SiHI2 adsorbed on Si-terminated C54-TiSi2(111) precovered with 3.9 (Cp) per nm², 1.82 nm² cell | rev-vdW-DF2 (remark: the layer rearranges into a higher form than its reference, and a lower one may exist; an adsorbed state may be short-lived; the layer has a lower arrangement that the search missed) | minimum Si(ads)-Si(surf) bond distance: 2.41 angstrom | maximum I-Si bond length within the adsorbate: 2.51 angstrom | Si–H bond length in the adsorbate: 1.50 angstrom